compound, symmetry, system, theory, result
MoW2N6, C222, -, r²SCAN+D3(BJ), highest zone-center phonon frequency of the computed cell 1198 1/cm; formation energy referenced to the P6422 phases of WN2 and MoN2 2.905 meV/atom
CaZnBiH, P3m1, -, r2SCAN, highest zone-center phonon frequency of the computed cell 1387 1/cm
RbKPdBr2Cl2, P2/m, -, vdW-DF2, highest zone-center phonon frequency of the computed cell 280.5 1/cm; formation energy referenced to the Pmmm phases of RbKPdBr4 and RbKPdCl4 -3.203 meV/atom
Ca2Y2AgAuTe6, Amm2, -, PET-MAD-S 1.6 (machine-learned potential), highest zone-center phonon frequency of the computed cell 179.4 1/cm; formation energy referenced to the Cmcm phases of CaYAgTe3 and CaYAuTe3 -1.029 meV/atom
Rb2InBiBr6, R3, -, HSE06, highest zone-center phonon frequency of the computed cell 150.0 1/cm
Zr2Rh2AsP, P-4m2, -, PBEsol, highest zone-center phonon frequency of the computed cell 294.2 1/cm; formation energy referenced to the F-43m phases of ZrRhAs and ZrRhP 4.482 meV/atom
AgAlSiTe2Se2, C2, -, r2SCAN, highest zone-center phonon frequency of the computed cell 388.0 1/cm; formation energy referenced to the I-4 phases of AgAlSiTe4 and AgAlSiSe4 12.64 meV/atom
LiGaSTe, Cc, -, HSE06, highest zone-center phonon frequency of the computed cell 362.6 1/cm
cubic ZrO2, -, -, PBEsol, highest zone-center phonon frequency of the computed cell 677.6 1/cm
Mg2SiTe3Se, Cm, -, r2SCAN, highest zone-center phonon frequency of the computed cell 393.9 1/cm; formation energy referenced to the I-42m phases of Mg2SiSe4 and Mg2SiTe4 8.210 meV/atom
Sr2CaF6, Immm, -, r²SCAN+D3(BJ)-ATM, highest zone-center phonon frequency of the computed cell 355.3 1/cm
Al4S4TeSe, Imm2, -, PBEsol, highest zone-center phonon frequency of the computed cell 487.9 1/cm; formation energy referenced to the I41md phases of Al2S2Se and Al2S2Te 1.501 meV/atom
CsBaBi, P4/nmm, -, PBE0+SOC, highest zone-center phonon frequency of the computed cell 106.2 1/cm
CsRbLi2Mg2O4, Cm, -, PBEsol, highest zone-center phonon frequency of the computed cell 589.7 1/cm; formation energy referenced to the C2/m phases of CsLiMgO2 and RbLiMgO2 3.529 meV/atom
Zn2Sn3O8, C2/m, -, r2SCAN, highest zone-center phonon frequency of the computed cell 676.7 1/cm
Ca3SiO5, P-43m, -, r2SCAN, highest zone-center phonon frequency of the computed cell 934.9 1/cm
Cs2AcLaSe2S2, P2/m, -, HSE06, highest zone-center phonon frequency of the computed cell 219.7 1/cm; formation energy referenced to the P2/m phases of Cs2AcLaS4 and Cs2AcLaSe4 12.66 meV/atom
MnRu2Sn, R-3m, -, CHGNet 0.3.0 (machine-learned potential), highest zone-center phonon frequency of the computed cell 146.3 1/cm
AuAgIn4, P4/mmm, -, MACE-MPA-0 (machine-learned potential), highest zone-center phonon frequency of the computed cell 133.9 1/cm
In2Al4As3PSb2, C2, -, r2SCAN, highest zone-center phonon frequency of the computed cell 375.9 1/cm; formation energy referenced to the Imm2 phases of InAl2P2Sb and InAl2As2Sb 0.166 meV/atom
Rb2PbAs2, Ibam, -, HSE06, highest zone-center phonon frequency of the computed cell 196.2 1/cm
GeO, P4/nmm, -, LDA, highest zone-center phonon frequency of the computed cell 564.5 1/cm
Li2TaNbO4, P-6m2, "SL with (m, n) = (1, 1)", PBEsol, highest zone-center phonon frequency of the computed cell 694.6 1/cm
Ba2CuAgO8, P1, -, r2SCAN, highest zone-center phonon frequency of the computed cell 1210 1/cm; formation energy referenced to the P-1 phases of BaCuO4 and BaAgO4 4.974 meV/atom
CaAlGa3O7, P1, -, PBEsol, highest zone-center phonon frequency of the computed cell 852.7 1/cm; formation energy referenced to the C2/c phases of CaGa4O7 and CaAl4O7 2.580 meV/atom
In4Sn4Bi3Sb, P-43m, -, r2SCAN, highest zone-center phonon frequency of the computed cell 98.51 1/cm
BaSrZr2O6, R3, -, r2SCAN, highest zone-center phonon frequency of the computed cell 660.6 1/cm; formation energy referenced to the R-3 phases of SrZrO3 and BaZrO3 0.668 meV/atom
CsRb3Pt2H4, Amm2, -, HSE06, highest zone-center phonon frequency of the computed cell 1972 1/cm
HfVI6, C2/m, +0.75% biaxial strain in the (0001) plane, rVV10, highest zone-center phonon frequency of the computed cell 203.2 1/cm; highest spin moment of any atom 2.495 Bohr magnetons; strain energy 0.422 meV/atom; avg. in-plane stress (+ = tension) 0.242 GPa
FrAuS, Cmcm, -, PBEsol, highest zone-center phonon frequency of the computed cell 338.5 1/cm